## a free-standing (001) film of 6 cation layers cut from β (C2/m) Ga2O3, indexed on a 12.2 × 3.0 × 5.8 Å cell, in-plane lattice relaxed, with areas as cut, bare
r2SCAN+rVV10 results
remark: this method missed its lab check
(d_1,2 − d_bulk)/d_bulk for cation planes numbered from the surface (mean over both sides of the slab): 2.9 %
(d_2,3 − d_bulk)/d_bulk for cation planes numbered from the surface (mean over both sides of the slab): 2.0 %
(d_3,4 − d_bulk)/d_bulk for cation planes numbered from the surface (mean over both sides of the slab): 1.0 %

## a shorted capacitor of tetragonal (P4mm) PbTiO3 (001) between Pt(001) electrodes, 17 cation planes thick, ending in TiO2, fcc Pt strained to fit the film, abrupt single-domain model, with Nb in place of all the outermost cations at its top interface, polarized toward the top interface
PBEsol on r2SCAN+rVV10 geometries results
remark: the same calculation in HSE06 missed its lab check
n-type SBH (polarization away from the interface): 0.72 eV
electron barrier height for polarization directed toward the interface: 0.54 eV
hole SBH at the interface on the tail side of the polarization vector: 0.98 eV
p-type SBH (polarization into the interface): 1.15 eV

## AlEt3 adsorbed on bare CoSi2(111), ending in a Si-Co-Si trilayer, coverage 0.91 per nm², reacted: split into AlC2H5 (on Co and Si) and 2 × C2H5 (on Si), 2 Al-C bonds opened
r2SCAN+rVV10 results
remark: not checked against measurements; counts from the monomer, though the vapour can be largely dimers; other products may be lower
energy of reactive adsorption from the gas phase, negative for exothermic adsorption: -3.79 eV

## Gd-substituted polar orthorhombic ZrO2 with Gd on 18.8% of cation sites and 4.69% of the O sites vacant to compensate it, unstressed, one Zr26Gd6O61 special quasi-random structure, single-domain, long axis labelled 1, positive 3 along the polarization relative to the fluorite parent phase
DFT (r2SCAN) results
remark: not checked against measurements; the polar phase is strongly distorted; a more distorted form of the stress-free polar phase is lower; linear only in small strains; functionals disagree widely
piezoelectric constant e33: -0.28 C/m²

## loss of one H atom from adsorbed Ru(C2H5) to the Ru(10-11) surface, leaving Ru(CH3CH)* and H*
harmonic transition-state theory on optB88-vdW//rev-vdW-DF2 results
remark: the same calculation in rev-vdW-DF2 missed its lab check on barriers
log10 k_fwd (s⁻¹) at 200 °C: 5.5
log10 k_fwd (s⁻¹) at 300 °C: 6.6
log10 k_fwd (s⁻¹) at 400 °C: 7.4
log₁₀(k_−1/s⁻¹), reverse step, per site with θ = 1 for each reacting adsorbate, T = 300 °C: 6.5

## bare W(110), reaction HfCl4 → HfCl4* (between the inhibitors) at a full inhibitor layer of butyl(dimethylamino)dimethylsilane (bound by SiMe2(nBu)(NMe2) → SiC8H20N* + ½ H2; 2.0 per nm²), less one molecule per cell,, 1.48 nm² cell
rev-vdW-DF2//r2SCAN+rVV10 results
remark: not checked against measurements; the top may be a constrained point on the way into the layer
E_TS relative to the separated reactants: -0.38 eV
activation barrier from the adsorbed state: 0.13 eV

## adsorbate-free Co(0001), surface Co atom (bonded to 9 Co, and to C of the adsorbate; 0.1 Å above the adsorbate-free surface's top heavy atom; one of 6 alike) beside reacted AlMe3 (split into CH3Al (on Co) and 2 × CH3 (on Co)), adsorption density 1.19 nm⁻²
r2SCAN ΔSCF on r2SCAN+rVV10 geometries results
remark: its lab check passed, but had no case like this; its calibration, in a metal, may not carry over; other products may be lower; about the mean of a spin-split line
Co 2p3/2 binding energy (referenced to the Fermi level, calibrated to one measured line): 778.37 eV

## regular In-O bond near the interface of amorphous Al2O3 on bixbyite In2O3(001), 0.3 Å into the amorphous Al2O3 from interface 1, total charge 0, reaction: In-O + H2 → In-H + H-O
r2SCAN+rVV10 results
remark: one path at one site in one model; the bonds that change differ from those named; the products have a lower arrangement; not checked against measurements
E_FS relative to neutral site + H2(g): 0.50 eV

## N(CH3)3 adsorbed on Al/Sc-terminated Al3Sc(111)
r2SCAN+rVV10//rev-vdW-DF2 results
remark: the same calculation in rev-vdW-DF2 missed its lab check on binding energies
harmonic Gibbs free energy of adsorption at 10 Pa and 200 °C: 0.16 eV
harmonic Gibbs free energy of adsorption at 10 Pa and 300 °C: 0.41 eV
harmonic Gibbs free energy of adsorption at 10 Pa and 400 °C: 0.65 eV

## gas-phase dissociation MoCp(NH2)⁺ → MoCp + NH2⁺
ωB97M-V//ωB97X-D3(BJ) results
remark: not checked against measurements
D(0 K): 9.35 eV

## the reaction CF3C(O)2CHC(CF3)O* → CHC(CF3)O* + CF3C(O)O* on Cu(111)
harmonic transition-state theory on optB88-vdW//rev-vdW-DF2 results
remark: the same calculation in rev-vdW-DF2 missed its lab check on barriers
log10 k_fwd (s⁻¹) at 200 °C: 5.8
log10 k_fwd (s⁻¹) at 300 °C: 7.2
log10 k_fwd (s⁻¹) at 400 °C: 8.1
log₁₀(k_−1/s⁻¹), reverse step, per site with θ = 1 for each reacting adsorbate, T = 300 °C: 2.6

## the gas-phase dissociation Me-amd → CH3NC(CH3)N + CH3, parent molecule: the neutral radical of the N,N'-dimethylacetamidinato ligand
CCSD(T)//ωB97X-D3(BJ) results
remark: not checked against measurements
dissociation energy at 0 K: 3.13 eV

## BPSG dielectric containing three boron and two phosphorus atoms per 14 silicon atoms (represented by Si28B6P4O75), reaction B-O + HF → B-F + H-O of one molecule with one B-O bond, one typical scissile bond of 1.36 Å, first coordination shell of the attacked B: 3 O, of the leaving O: 1 B and 1 Si subtending 127°
transition-state theory on r2SCAN+rVV10 results
remark: not checked against measurements; the glass is a bond-switching model; the attacked bond doesn't fully break; no tunnelling or back reaction
decadic logarithm of the kinetic prefactor in s⁻¹ with the zero-point vibrational term at 900 °C: 12.5

## gas-phase ion-pair formation e⁻ + SiMe3(OMe) → SiMe2(OMe)⁺ + CH3⁻ + e⁻
CCSD(T)//ωB97X-D3(BJ) results
remark: not checked against measurements
thermochemical threshold at 0 K: 9.92 eV

## F adsorbed on clean AlN(10-10), coverage 8.6 nm⁻², 0.93 nm² slab cell
rev-vdW-DF2//r2SCAN+rVV10 results
remark: a rebuilt layer, which a real surface needn't reach
vacuum level offset between the modified and unmodified surfaces (modified minus unmodified), referenced to the bulk-like region of the slab: 1.66 eV

## wurtzite-phase GaN, (0001)-oriented film, +2% biaxial strain
DFT-PBEsol results
remark: not checked against measurements
cell length a: 3.246 Å
cell length c: 5.136 Å

## S incorporated interstitially just under the mixed Ni–Si termination of NiSi(111), axes b < a < c, 1.3 S atoms/nm², most stable site 2.15 to 4.3 Å deep
rev-vdW-DF2 results
remark: a host atom moved far off its site; metastable, as a structure with a displaced host atom lies over 1 eV lower
z(S) − z(top atoms of clean surface): -2.75 Å
nearest-neighbor S–Ni distance: 2.07 Å
nearest-neighbor S–Si distance: 2.15 Å
Bader effective charge of S: -1.10 e

## alpha-quartz SiO2 in P3221, Nb on Si's site, net spin 1 μB at charge 0 and 2 μB at charge -1
DD-r2SCAN results
remark: such values missed their lab check
Franck–Condon shift d_FC in charge state 0, from the geometry of charge state -1: 1.39 eV
Huang–Rhys S of the final charge state 0 after a vertical transition at the geometry of charge state -1: 34
effective mode energy in charge state 0, one-dimensional 0/-1 configuration coordinate: 34 meV
Franck–Condon shift d_FC in charge state -1, from the geometry of charge state 0: 1.35 eV
Huang–Rhys S of the final charge state -1 after a vertical transition at the geometry of charge state 0: 33
effective mode energy in charge state -1, one-dimensional 0/-1 configuration coordinate: 34 meV

## a-Si3N4 with 4.3 NH2/nm² and 4.3 NH/nm², tetrakis(ethylmethylamido)hafnium adsorbed on a full inhibitor layer of acetylacetone (enol) (bound by Hacac + NH2* → C5H7O2* + NH3; 3.4 per nm²), less one molecule per cell,, in-plane cell area 1.16 nm²
ωB97M-V//r2SCAN+rVV10 results
remark: not checked against measurements; crowded by its periodic images; one patch of a glass that a learned potential made; the slab has a lower form
molecular E_ads, negative for exothermic adsorption: -1.22 eV

## CuI(110), vacancy left by removing a top Cu atom (originally bonded to 3 I) and 1 I, 1.52 nm² cell
rev-vdW-DF2//r2SCAN+rVV10 results
remark: not checked against measurements; includes a rearrangement of the surface; the vacancy's form may be peculiar to r2SCAN+rVV10
change in energy once the other metal atoms can change sites: -0.82 eV

## polar orthorhombic (Pca21) HfO2 with Lu on 12.5% of the cation sites and Nb on 12.5% of the cation sites, unstressed, one Hf24Lu4Nb4O64 special quasi-random structure, single-domain, long axis labelled 1, positive 3 along the polarization relative to the fluorite parent phase
r2SCAN+rVV10 results
remark: not checked against measurements
elastic stiffness coefficient c11 (Voigt notation): 372 GPa
elastic stiffness coefficient c22 (Voigt notation): 395 GPa
elastic stiffness coefficient c33 (Voigt notation): 382 GPa
elastic stiffness coefficient c23 (Voigt notation): 127 GPa
elastic stiffness coefficient c13 (Voigt notation): 108 GPa
elastic stiffness coefficient c12 (Voigt notation): 142 GPa

## Rh2Si in Pnma, r²SCAN meta-GGA geometry, axes labelled c, a, b from longest to shortest
DFT (r2SCAN) results
Fermi velocity averaged over the Fermi surface: 2.80 ×10⁵ m/s

## gas-phase dissociation Ir(EtCp)(C2H4)⁺ → Ir(EtCp)⁺ + C2H4
ωB97M-V//ωB97X-D3(BJ) results
remark: not checked against measurements
D(0 K): 2.47 eV

## otherwise H-covered Ge(110), gain peak (mostly the umbrella of CH3 bonded to Si) in the infrared difference spectrum (after less before, reacting groups only, field normal to the surface, 20 cm-1 line width) of the step SiH3CH3(g) → SiH2CH3* + H* (at two bonded surface atoms (bare Ge and bare Ge)), 1.4 nm² cell
r2SCAN+rVV10 results
remark: the product may have lower forms
vibrational frequency in the harmonic approximation: 1263 cm^-1